Simulation summary

Mg2ScSn in P4/mmm, no. 123, substitutional In on the Sn site (In_Sn), 1 in 8 by SOGGA => D(E) averaged from about 0.4 eV below to about 0.4 eV above E_F 0.396 states/eV per atom
Y6PdIn2 in P-62m, no. 189, substitutional Zr on the Y site (Zr_Y) (14-fold site), 1 in 18 by rev-vdW-DF2 => D(E) averaged from about 0.4 eV below to about 0.4 eV above E_F 1.386 states/eV per atom
TaRh7 in Fm-3m, no. 225, substitutional Ir on the Rh site (Ir_Rh) (next to 12 Rh), 1 in 28 by DFT-HSE06 => D(E) averaged from about 0.4 eV below to about 0.4 eV above E_F 0.711 states/eV per atom
Sc2Fe3Ir in R-3m, neutral Fe vacancy, 24-atom cell by DFT-HSE06 => D(E) averaged from about 0.4 eV below to about 0.4 eV above E_F 0.418 states/eV per atom, spin polarisation of the electronic states near the Fermi level -26.66 %, total magnetic moment per cell 26.63 μ_B, largest atomic spin magnetic moment 3.156 μ_B
Pt2AuAg3 in P-3m1, no. 164, substitutional Pb on the Ag site (Pb_Ag), 1 in 18 by r2SCAN-L => D(E) averaged from about 0.4 eV below to about 0.4 eV above E_F 0.409 states/eV per atom
HfZrCS in R3m, no. 160 by HISS+SOC => D(E) averaged from about 0.4 eV below to about 0.4 eV above E_F 0.121 states/eV per atom
Ta12MoW5 in P-1, no. 2, far pair by r2SCAN+SOC => D(E) averaged from about 0.4 eV below to about 0.4 eV above E_F 0.937 states/eV per atom
RhSb3Se8 in R-3m, no. 166 by rMS-RPBEl => D(E) averaged from about 0.4 eV below to about 0.4 eV above E_F 0.383 states/eV per atom
mitrofanovite Pt3Te4, substitutional Se on the Te site (Se_Te) (site 1 of 2), 1 in 16 by DFT-HSE06 => D(E) averaged from about 0.4 eV below to about 0.4 eV above E_F 0.272 states/eV per atom
Ba3InGaSn2 in Imm2 by AM05 => D(E) averaged from about 0.4 eV below to about 0.4 eV above E_F 0.472 states/eV per atom
In2CuMnS4 in I-42m, no. 121, substitutional Zn on the In site (Zn_In), 1 in 8 by DFT-PBEsol => D(E) averaged from about 0.4 eV below to about 0.4 eV above E_F 0.299 states/eV per atom, spin polarisation of the electronic states near the Fermi level -68.75 %, total magnetic moment per cell 17.47 μ_B, largest atomic spin magnetic moment 3.784 μ_B
Ta6Nb2CN3 in P2/m, no. 10, substitutional Sb on the Nb site (Sb_Nb), 1 in 4 by r2SCAN+SOC => D(E) averaged from about 0.4 eV below to about 0.4 eV above E_F 0.443 states/eV per atom